First-principles data

C10H22Cl4N2Pt (space group P21/c) was studied in r²SCAN+rVV10, where its EFG V<sub>zz</sub> (N) equals -1.47 ×10²¹ V/m², its electric field gradient asymmetry η at the nitrogen nucleus equals 0.70, its size of the N NMR quadrupolar coupling C<sub>Q</sub> equals 0.728 MHz and its highest N NQR frequency equals 0.673 MHz.
TiNbZn<sub>2</sub> (space group P4/mmm, no. 123) was studied in r²SCAN, where its average volume per atom equals 15.5 Å^3/atom.
AgCuAs₂O₆ (space group C2/c) was studied in r²SCAN shifted to the HSE06 gap, where its refractive index in the long-wavelength limit equals 2.10, its ε<sub>inf</sub> equals 4.40, its refractive index n (λ = 589 nm) equals 2.06, its long-wavelength birefringence equals 0.143, its optical anisotropy Δn (589 nm) equals 0.245 and its direct optical absorption onset E<sub>onset</sub> at 1 μm⁻¹ equals 1.38 eV.
La<sub>5</sub>Y<sub>2</sub>Mg (space group Fmm2, no. 42) was studied in r²SCAN, where its crystal density equals 5.36 g cm⁻³.
Within r²SCAN, CaMgAg4 (space group C2/m) is found to have an intensity reflection coefficient at 450 nm of 65 %, an intensity reflection coefficient at 550 nm of 75 %, an intensity reflection coefficient at 633 nm of 79 % and an intensity reflection coefficient at 650 nm of 80 %.
BaEuF<sub>5</sub> (space group C2/c, no. 15) was studied in r²SCAN, where its E<sub>hull</sub> equals 0.0 meV atom⁻¹, its E<sub>coh</sub> equals 5.33 eV atom⁻¹ and its crystal density equals 5.87 g cm⁻³.
Within r²SCAN, Gd3Pd7P4 (space group C2/m) (remark: metallic, and in good metals electrons carry most of the heat) is found to have a bulk modulus divided by modulus of rigidity of 2.57, a longitudinal sound velocity of 4.73 km s⁻¹, a S-wave velocity V<sub>S</sub> of 2.40 km s⁻¹, an average elastic wave velocity v<sub>m</sub> of 2.69 km s⁻¹, a characteristic Debye temperature Θ of 312 K and a minimum phonon thermal conductivity of 0.81 W/m·K.
Within r²SCAN, AgTaF<sub>6</sub> (space group R-3, no. 148) is found to have a formation energy per atom of -2.96 eV atom⁻¹.
Ca<sub>3</sub>Cu<sub>4</sub>Zn<sub>2</sub> (space group C2/m, no. 12) was studied in r²SCAN, where its occupation n_3d per Cu atom equals 9.9, its E<sub>F</sub>-referenced center of mass of the occupied Cu 3d partial DOS equals -3.03 eV, its occupation n_3d per Zn atom equals 10 and its E<sub>F</sub>-referenced center of mass of the occupied Zn 3d partial DOS equals -7.43 eV.
Within r²SCAN+rVV10, NaYPaS4 (space group Imma) is found to have a saturation magnetization of 0.061 T.
ThRu (space group Cmcm) was studied in r²SCAN, where its N(E<sub>F</sub>) with SOC equals 0.61 per eV per atom.
Within r²SCAN+U, Na<sub>2</sub>PbNiF<sub>8</sub> (space group Cmmm, no. 65) is found to have a shortest Ni–F distance of 1.89 Å, a shortest Pb–F distance of 2.06 Å and a shortest Na–F distance of 2.19 Å.